First-principles data

1. CdMgSeS (Pmm2, no. 25): HSE06 computed VBM–CBM gap 1.65 eV
2. Pb3Zn3Se5Te (P3m1): HSE06 computed VBM–CBM gap 1.19 eV
3. Zr3S2Se4 (R3, no. 146), under uniaxial strain of -1% in the [0001] direction: r2SCAN+D3(BJ) (remark: without LO-TO splitting) highest phonon wavenumber at q = 0 (without LO–TO splitting) 306 cm-1
4. CuMnIr2Mg8 (P422, no. 89): PBEsol+DMFT (remark: not the ground state) maximum PM-phase persistent d-shell moment 3.487 μB, largest unscreened (instantaneous) d-shell local moment 3.590 μB
5. Zn2Ni2Ge (P-3m1, no. 164): PET-OMat-S (machine-learned potential) lowest zone-center optical phonon frequency (negative if imaginary) 105.4 cm-1
6. Rh2CoTi3 (P4/mmm, no. 123): HISS computed VBM–CBM gap 0.00 eV
7. Cu8Pt3Ni (P-3m1, no. 164): BEEF-vdW ΔH_f -0.09 eV per atom
8. VRhZn (P4/nmm), -2% biaxial strain in the (001) plane: HSE06 computed VBM–CBM gap 0.00 eV
9. L10 PtFe (P4/mmm, no. 123): OFR2 computed VBM–CBM gap 0.00 eV
10. Rb2In2PbSn (P4mm): PBEsol V/N 35.5 Å³ per atom
11. Co2CdP2 (I4/mmm, no. 139), -0.75% equibiaxial strain in (100): MACE-MPA-0 (machine-learned potential) V/N 13.4 Å³ per atom
12. ZrHf5O6 (P-6, no. 174): MACE-MPA-0 (machine-learned potential) polycrystalline shear modulus in the Voigt-Reuss-Hill approximation 48.15 GPa, polycrystalline Young's modulus (Hill) 131.8 GPa, frequency of the highest optical mode at Γ in the computed cell 476.5 cm-1, ZrO–HfO mixing energy (P-62m endmembers as reference) -0.265 meV atom⁻¹, polycrystalline Poisson's ratio ν (Hill average) 0.369, polycrystalline P-wave velocity 4.457 km/s
13. SnMgO2 (I4mm, no. 107), -0.5% equibiaxial strain in (100): LDA lowest zone-center optical phonon frequency (negative if imaginary) 222.5 cm-1
14. SnSi7 (R3m), -1% biaxial strain in the (0001) plane: PBEsol E(ε) − E(0) 2.473 meV atom⁻¹, avg. in-plane stress (+ = tension) -1.851 GPa
15. Ag6IrSc (Fm-3m, no. 225): HSE06 (remark: doubtful: it includes the strain energy of another functional's geometry) ΔH_f 0.16 eV per atom
16. Li2LaBiTe4 (P2/m): BEEF-vdW (remark: doubtful) hole conductivity effective mass (directional harmonic mean) 0.313 m_e
17. V2GaC (R-3m): optB86b-vdW V/N 11.9 Å³ per atom
18. Y3CdN (Pmmm, no. 47): PET-OMat-S (machine-learned potential) V/N 22.9 Å³ per atom
19. MoSi2-type AlAu2, +1% equibiaxial strain in (110): HSE06 electronic DOS in a window of about ±0.2 eV centered on the Fermi energy 0.204 states/eV per atom, ⟨v_F⟩ 13.19 10⁵ m/s, E(ε) − E(0) 1.148 meV atom⁻¹, avg. in-plane stress (+ = tension) 1.087 GPa
20. Hf2PbCaO6 (Imm2, no. 44): MS-B86bl ΔH_f -2.84 eV per atom
21. ordered Sn0.25Si0.75 (R3m, no. 160), -0.8% equibiaxial strain in (0001): r2SCAN lattice strain perpendicular to the (0001) planes 0.332 %
22. AgCu2 (P63/mmc): PBEsol+D3(BJ) V/N 12.7 Å³ per atom
23. MgCd6S7 (R3m, no. 160): PET-MAD-S 1.6 (machine-learned potential) V/N 25.0 Å³ per atom
24. Pt6MoTi (P4/mmm, no. 123): PBEsol computed VBM–CBM gap 0.00 eV